Formula & Space group & System & Method & Remark & Result \\
\hline
zircon-type hafnium silicate & - & Ni incorporated on the Hf sublattice, charge 0, spin 1, about C1 symmetry, nucleus: O with 1 Si at 1.61 Å, 1 Ni at 2.05 Å and 1 Hf at 2.21 Å, 2.05 Å from the atom with the most spin & DD-PBE0 on HSE06 geometries & - & a_iso(¹⁷O) -24.0 MHz; A_dip(¹⁷O) (A∥ = A_iso + 2A_dip) -3.50 MHz; ¹⁷O C_Q 3.29 MHz; local spin population from Voronoi analysis 0.030 electrons \\
monoclinic zirconia & - & Al incorporated on the Zr sublattice paired with an interstitial H atom, charge +1, spin 1/2, about C1 symmetry, nucleus: O with 4 Zr at 2.15 to 2.33 Å, 2.54 Å from the atom with the most spin & DFT-HSE06 & a lower, rearranged state exists & a_iso(¹⁷O) -5.75 MHz; A_dip(¹⁷O) (A∥ = A_iso + 2A_dip) -4.11 MHz; ¹⁷O C_Q -0.82 MHz; asymmetry of the EFG tensor 0.74; local spin population from Voronoi analysis 0.021 electrons; site-projected net spin of s character (PAW sphere) 0.001 electrons \\
alpha-alumina & R-3c & Cl incorporated on the O sublattice paired with Ge incorporated on the Al sublattice, charge -1, spin 1/2, about C1 symmetry, nucleus: O with 3 Al at 1.78 to 1.88 Å, 2.84 Å from the atom with the most spin & DD-PBE0 on HSE06 geometries & - & a_iso(¹⁷O) -23.2 MHz; A_dip(¹⁷O) (A∥ = A_iso + 2A_dip) -3.91 MHz; ¹⁷O C_Q 3.52 MHz; local spin population from Voronoi analysis 0.040 electrons \\
wurtzite ZnO & P63mc & Ag on Zn's site next to Si on Zn's site, charge +2, spin 1/2, about C1 symmetry, nucleus: O with 3 Zn at 1.93 to 2.02 Å and 1 Ag at 2.09 Å, 2.09 Å from the atom with the most spin & DFT-HSE06 & - & a_iso(¹⁷O) -16.5 MHz; A_dip(¹⁷O) (A∥ = A_iso + 2A_dip) -20.2 MHz; ¹⁷O C_Q -1.47 MHz; asymmetry of the EFG tensor 0.27; local spin population from Voronoi analysis 0.117 electrons; site-projected net spin of s character (PAW sphere) 0.003 electrons \\